Computed values

rhombohedral NaBrF6 (R-3m, rhombohedral) was studied in PBEsol, where its density equals 2.900 g/cm³ and its mean distance to the nearest neighbour equals 2.023 Å.
orthorhombic Cu3Ti2 (Cmcm, orthorhombic) was studied in PBEsol+DMFT, where its largest lasting moment of a d shell in the paramagnet equals 0.414 μB, its largest instantaneous moment of a d shell equals 1.713 μB and its mass enhancement of the quasiparticles equals 1.393.